amorphous HfO2 with 6.7 OH per 100 Å² of surface, reaction HfCl4 → HfCl3* + Cl* at a full inhibitor layer of benzoic acid (bound by PhCOOH + OH* → C7H5O2* + H2O; 5.0 per nm²), less one molecule per cell,, 1.19 nm² of surface per supercell; ωB97M-V//r2SCAN+rVV10 (remark: not checked against measurements; one patch of a glass that a learned potential made); reaction energy (from the separated reactants to the adsorbed products) -1.17 eV